crystal & symmetry & theory & DOS near E$_{F}$ (about ±0.4 eV) [states/eV per atom] & spin polarization P close to the Fermi level [%] & highest spin moment of any atom [μ_B] \\
\hline
TiVSn2S8 & P-3m1 & r2SCAN+D3(BJ) & 0.244 & 71.53 & 1.265 \\